We ran AMSET without the carriers' screening of phonons (r²SCAN's bands fitted to HSE06's, with spin-orbit coupling) on RbCu2TaTe4 [Ama2, #40] and found that its fraction of hole scattering due to polar phonons in the pure crystal at 600 K is 98 %, its best-to-worst-axis S²σ ratio at 600 K from AMSET, at the hole concentration that maximises the best-axis S²σ is 4.2, its maximum p-type power factor along the best axis at 600 K from AMSET is 10.1 μW/(cm K²), its σ (p = 10¹⁹ cm⁻³, 600 K, AMSET) is 11 S/cm and its μp from AMSET at 600 K and 10¹⁹ holes/cm³ is 7 cm²/Vs.

When Ba3TaSb3O [Pnma, #62] is calculated with AMSET without the carriers' screening of phonons (r²SCAN's bands fitted to HSE06's, with spin-orbit coupling), the fraction of hole scattering due to polar phonons in the pure crystal at 600 K is 98 %, the best-to-worst-axis S²σ ratio at 600 K from AMSET, at the hole concentration that maximises the best-axis S²σ is 30.9, the maximum p-type power factor along the best axis at 600 K from AMSET is 8.8 μW/(cm K²), the σ (p = 10¹⁹ cm⁻³, 600 K, AMSET) is 8 S/cm and the μp from AMSET at 600 K and 10¹⁹ holes/cm³ is 5 cm²/Vs.

We ran AMSET without the carriers' screening of phonons (r²SCAN's bands fitted to HSE06's, with spin-orbit coupling) on LiCd2InTe4 [I-42m] and found that its fraction of hole scattering due to polar phonons in the pure crystal at 600 K is 93 %, its best-to-worst-axis S²σ ratio at 600 K from AMSET, at the hole concentration that maximises the best-axis S²σ is 1.1, its maximum p-type power factor along the best axis at 600 K from AMSET is 10.9 μW/(cm K²), its σ (p = 10¹⁹ cm⁻³, 600 K, AMSET) is 29 S/cm and its μp from AMSET at 600 K and 10¹⁹ holes/cm³ is 18 cm²/Vs.

When Ca4Cu2O7 [P21/c, #14] is calculated with AMSET without the carriers' screening of phonons (r²SCAN's bands fitted to HSE06's, with spin-orbit coupling), the fraction of hole scattering due to polar phonons in the pure crystal at 600 K is 99 %, the best-to-worst-axis S²σ ratio at 600 K from AMSET, at the hole concentration that maximises the best-axis S²σ is 1.9, the maximum p-type power factor along the best axis at 600 K from AMSET is 2.2 μW/(cm K²), the σ (p = 10¹⁹ cm⁻³, 600 K, AMSET) is 3 S/cm and the μp from AMSET at 600 K and 10¹⁹ holes/cm³ is 2 cm²/Vs.